DFT results

[r2SCAN] crystalline Hf3ZrC4 on amorphous ZrO2 with 2 O/nm² between them (remark: a learned potential made the glass): work function of the separated electrode = 4.681 eV, ideal work of separation with unrelaxed surfaces = 4.258 J/m2